Computed values

BaNi3(CO3)4 (space group R32) by HSE06 hybrid DFT → calculated bandgap energy 4.90 eV